| Compound | System | Functional | Remark | Activation barrier (from the adsorbed state) [eV] | Transition-state energy (relative to the separated reactants) [eV] | Reverse barrier [eV] |
|---|---|---|---|---|---|---|
| α-cristobalite SiO₂(101) slab terminated by 4.9 single Si–OH groups per nm² of surface | etch step (*O)3Si(OH) + H2O(g) → (*O)2Si(OH)2 + *OH (H2O breaking the Si-O back bond, with a neighbouring group of the surface as the proton's relay), 1.63 nm² surface cell | rev-vdW-DF2//r2SCAN+rVV10 | r2SCAN+rVV10 missed its lab check on barriers; a higher saddle may lie on the way; a lower path may exist | 2.29 | 1.60 | 1.00 |